Computed values

| Formula | Case | Theory | Remark | Position of the +1/-1 charge transition level relative to the valence-band maximum of 4H-SiC [eV] |
|---|---|---|---|---|
| P on Si's site near the interface of nitrided SiO2 on the polar faces of 4H-SiC | 3.3 Å inside 4H-SiC at interface 1 with nitrided SiO2 (Si face, (0001)) | r2SCAN meta-GGA | one site in one model; the same calculation in HSE06 missed its lab check | 2.57 |